DFT results

Ho$_{3}$Ga$_{5}$O$_{12}$ garnet by derived from DFT (r²SCAN) (remark: 4f levels left out) => r2SCAN mean-field band gap underlying one-shot GW 4.24 eV
ZrP$_{2}$Se$_{6}$ (space group P4$_{2}$/m, No. 84), start: r²SCAN by derived from DFT (r²SCAN) => r2SCAN mean-field band gap underlying one-shot GW 1.28 eV
Be$_{3}$N$_{2}$ (space group Ia$\bar{3}$, No. 206) by derived from DFT (r²SCAN) => r2SCAN mean-field band gap underlying one-shot GW 3.99 eV
Ag$_{2}$CdGeTe$_{4}$ (space group I$\bar{4}$, No. 82) by derived from DFT (r²SCAN) => r2SCAN mean-field band gap underlying one-shot GW 0.35 eV
Sr$_{9}$Cu$_{2}$Zn$_{4}$O$_{14}$ (space group C2/m, No. 12) by derived from DFT (r²SCAN) => r2SCAN mean-field band gap underlying one-shot GW 2.33 eV
PbGa$_{2}$O$_{4}$ (space group Ama2, No. 40) by derived from DFT (r²SCAN) => r2SCAN mean-field band gap underlying one-shot GW 4.00 eV
Sr$_{9}$Ag$_{2}$Zn$_{4}$O$_{14}$ (space group C2/m, No. 12) by derived from DFT (r²SCAN) => r2SCAN mean-field band gap underlying one-shot GW 2.47 eV
Cd$_{2}$OS (space group I$\bar{4}$2d, No. 122) by derived from DFT (r²SCAN) => r2SCAN mean-field band gap underlying one-shot GW 0.65 eV